First-principles data

We ran HSE06 on Hg_Ge in Ge (at the measured lattice, charge -1, spin 1/2, about Cs symmetry, nucleus: Hg with 4 Ge at 2.50 to 2.59 Å, part of the defect, 2.59 Å from the atom with the most spin) (remark: probably depends on the cell's size; sensitive to the k-mesh; the isotropic part lacks core polarization) and found that its principal ¹⁹⁹Hg hyperfine value (smallest in size) is -96.4 MHz, its principal ¹⁹⁹Hg hyperfine value (middle in size) is -450 MHz and its principal ¹⁹⁹Hg hyperfine value (largest in size) is -462 MHz.